Simulation summary

Task: estimate the r2SCAN+rVV10 result for Ga and In on each other's sites in In7GaP8 in F-43m (charge: 0).
Answer: ΔE for site exchange of a nearby atom pair -0.26 eV